Computed values

According to PET-OMat-S (machine-learned potential), a neutral C vacancy in 3C-SiC (F-43m) (silicon-rich, 54 atoms/cell) has a formation energy E_f of 2.96 eV. At the PET-OMat-S (machine-learned potential) level, a neutral S-on-Al antisite (6-fold site) in CuAl5S8 (F-43m) (28-atom cell, from the pure elements) shows a formation energy E_f of 4.63 eV. According to SevenNet-0 (machine-learned potential), neutral Rh on the Ga site in orthorhombic Rh5Ga2As (Pbam) (pure-element reservoirs, 32-atom supercell) has a formation energy E_f of 1.86 eV. According to LDA, a neutral Zn vacancy in rhombohedral ordered Mg0.75Zn0.25O (R-3m) (pure-element reservoirs, 32-atom supercell) has a formation energy E_f of 5.68 eV. At the SCAN level, a neutral As vacancy (site 3 of 3) in trigonal In6N2As3Sb (P3m1) (pure-element reservoirs, 36-atom supercell) (remark: doubtful: it includes the strain energy of another functional's geometry) shows a formation energy E_f of 1.41 eV. According to r²SCAN, a neutral Ba vacancy in BaAgBi (P63/mmc) (24-atom cell, from the pure elements) has a formation energy E_f of 4.14 eV. According to revTPSS, a neutral H interstitial defect in hexagonal MnB2 (P6/mmm) (boron-rich, 24 atoms/cell) (remark: doubtful: it includes the strain energy of another functional's geometry) has a formation energy E_f of 2.43 eV. According to r²SCAN, a neutral B interstitial in triclinic Ga3Al2BAsSb5 (P1) (pure-element reservoirs, 24-atom supercell) (remark: doubtful) has a formation energy E_f of 2.13 eV. At the PBE+D3(BJ) level, a neutral Cs vacancy (next to 4 Br, 6 Cs and 4 I) in orthorhombic Cs3BrI2 (Cmmm) (pure-element reservoirs, 24-atom supercell) (remark: doubtful: it includes the strain energy of another functional's geometry) shows a formation energy E_f of 4.01 eV. At the MACE-MPA-0 (machine-learned potential) level, a neutral Al vacancy in orthorhombic In2AlN3 (Cmc21) (pure-element reservoirs, 24-atom supercell) shows a formation energy E_f of 8.19 eV. At the SevenNet-0 (machine-learned potential) level, a neutral Al vacancy (site 3 of 3) in GaAlN2 (Cm) (24-atom cell, from the pure elements) shows a formation energy E_f of 9.38 eV. According to r2SCAN+rVV10, a neutral Ti vacancy in MnTiSe3 (P1) (30-atom cell, from the pure elements) has a formation energy E_f of 3.17 eV. According to PET-OMat-S (machine-learned potential), neutral Si on the Ge site (site 2 of 3) in monoclinic ordered Si1.5Ge1.5N4 (Pm) (pure-element reservoirs, 28-atom supercell) has a formation energy E_f of -2.49 eV. At the PBEsol level, a neutral Ni vacancy in pyrite-type NiS2 (Pa-3) (nickel-rich, 24 atoms/cell) shows a formation energy E_f of 1.04 eV. At the SevenNet-0+D3(BJ) (machine-learned potential) level, a neutral O vacancy (next to 3 Nb) in B-Nb2O5 (C2/c) (28-atom cell, O-rich) shows a formation energy E_f of 5.01 eV. According to PBEsol, neutral Hf on the Ti site (site 1 of 2) in monoclinic ordered Hf0.25Ti0.75O2 (C2/m) (pure-element reservoirs, 36-atom supercell) (remark: doubtful) has a formation energy E_f of -1.37 eV. According to LDA, a neutral Te vacancy in monoclinic ordered MoS0.5SeTe0.5 (P21/m) (pure-element reservoirs, 24-atom supercell) (remark: doubtful: it includes the strain energy of another functional's geometry) has a formation energy E_f of 2.50 eV. According to r2SCAN+SOC, a neutral W vacancy in orthorhombic ordered WNbAs0.5P1.5 (Fmm2) (pure-element reservoirs, 24-atom supercell) (remark: doubtful: it includes the strain energy of another functional's geometry) has a formation energy E_f of 1.20 eV. According to MACE-MPA-0+D3(BJ) (machine-learned potential), a neutral Te vacancy in hexagonal WSTe (P-6m2) (pure-element reservoirs, 24-atom supercell) has a formation energy E_f of 1.49 eV. According to PBE+D3(BJ), neutral Ti on the Sn site in rhombohedral TiSn2Se6 (R-3) (pure-element reservoirs, 36-atom supercell) has a formation energy E_f of -2.34 eV. According to AM05, a neutral C vacancy (site 2 of 4) in trigonal NbSi3C4 (P3m1) (pure-element reservoirs, 32-atom supercell) (remark: doubtful: it includes the strain energy of another functional's geometry) has a formation energy E_f of 1.63 eV. According to r²SCAN, neutral Pd on the Hf site in tetragonal Hf2Pd (I4/mmm) (hafnium-rich, 27 atoms/cell) has a formation energy E_f of 2.03 eV. At the MACE-MPA-0 (machine-learned potential) level, a neutral Hf vacancy in orthorhombic Ti2HfCN2 (Imm2) (pure-element reservoirs, 30-atom supercell) shows a formation energy E_f of 4.89 eV. At the r²SCAN level, a neutral Cl vacancy in a sheet of Cu2WP2Cl2 (pure-element reservoirs, 28-atom supercell) shows a formation energy E_f of 3.03 eV.